First-principles data

β-barium orthotitanate (gap: own) was studied in MPB, on r2SCAN, where its minimum wavelength for anomalous GVD in a waveguide equals 679 nm.
HfSiO4 (hafnium silicate) in I41/amd, tetragonal (gap: G0W0) was studied in MPB, on r2SCAN with the gap of G₀W₀@r2SCAN, where its minimum wavelength for anomalous GVD in a waveguide equals 479 nm.
Within MPB, on r2SCAN+rVV10 with the gap of HSE06, diindium pentatelluride(I) (remark: the shortest wavelength that was tried) is found to have a minimum wavelength for anomalous GVD in a waveguide of 1037 nm.
Within MPB, on r2SCAN with the gap of G₀W₀@r2SCAN, Be2MgN2 in P-3m1, trigonal (gap: G0W0) is found to have a minimum wavelength for anomalous GVD in a waveguide of 480 nm.